Calculated properties

NbW3S3Se5 [Pm] / vdW-DF-cx / density of states within about 0.4 eV of the Fermi level: 0.268 states/eV per atom